Computed values

AgAu5In4Sb4 (P-1), +1.5% biaxial strain in the (100) plane, other dimensions held; DFT (r2SCAN); electronic density of states near the Fermi level (within about 0.4 eV) 0.378 states/eV per atom; elastic strain energy 5.073 meV/atom; average of the two in-plane principal stresses (tension taken as positive) 2.120 GPa
MnRuCoGa (R3m), on the lattice of MnRuIrGa; DFT-PBEsol (remark: doubtful); total magnetic moment per atom 0.00 μ_B/atom